Computed values

Calculations on an O atom (neighbours Ga at 1.92 Å (which has 4 O), In at 2.11 Å (5 O), In at 2.25 Å (6 O), In at 2.45 Å (5 O)) in amorphous indium gallium zinc oxide with an atomic ratio of In:Ga:Zn = 2:1:1 (melt-quench model no. 3, without defects) with r2SCAN meta-GGA (remark: not checked against measurements; a learned potential made the glass) yield an initial-state chemical shift of the O 1s binding energy from its mean in the defect-free film of 0.47 eV.